Calculated properties

[PBE+D3(BJ)] ordered ReS0.5Se1.5 (P-3m1): calculated density = 9.657 g/cc, mean nearest-neighbour distance = 2.484 Å, cell length a = 3.171 Å, unit-cell edge length c = 25.33 Å, average Re-site bond length (6 nearest neighbors) = 2.504 Å
[hybrid DFT (HSE06)] GaN (gallium nitride) (Fmm2), external pressure of 1.5 GPa: calculated band gap Eg = 1.80 eV; vs experimental value: GaN (2H, P63mc) at ambient pressure: band gap = 3.39 eV (direct)